Computed values

crystal  symmetry  functional  shear modulus μ [GPa]  Young's modulus [GPa]
K2MnSe2  Ibam  r2SCAN  11  28
ZrGeO4  Cmmm  r2SCAN  115  296
Ca₂In₂S₅  P3̄m1  r2SCAN+rVV10  17  46
La₃Mg₇In₄  C2/m  r2SCAN+rVV10  31  76
La₆FeTl₂  P6̄2m  r2SCAN+rVV10  24  62
PrZn₂Ge₂  I4/mmm  r2SCAN  18  51
Tl2BaSnTe4  I-42m  r2SCAN  5  14
cubic Laves phase SrPd2  Fd-3m  r2SCAN  35  93
Rb₃Ag₃P₂  R3̄m  r2SCAN  10  27
Ce₂BiN  P4/nmm  r2SCAN  29  74
Sc₂TeI₂  R3̄m  r2SCAN+D4  11  29
PdGeF₆  R3̄  r2SCAN  27  65
spinel MnCr₂S₄  -  r2SCAN  37  97
Re₂Tc  R3̄m  r2SCAN  165  432
CdWN₂  P6₃/mmc  r2SCAN  88  234
RaTa₈O₁₄  Pbam  r2SCAN  125  312
FeCo₃  Fm3̄m  r2SCAN  103  264
ordered GaSb₀.₅P₀.₅  I4̄2d  r2SCAN  45  111
BaIr2Ga2  P4/nmm  r2SCAN  37  99
PbLa2S4  I-42d  r2SCAN+rVV10  33  86
ordered PtIn₀.₅Ga₀.₅  P2₁/m  r2SCAN  40  110
CaSnSe₂  P4/mmm  r2SCAN+rVV10  31  79
Sn3As2Te2S4  R-3m  r2SCAN+rVV10  26  66
Sc2OsPb  P4/mmm  r2SCAN+rVV10  41  108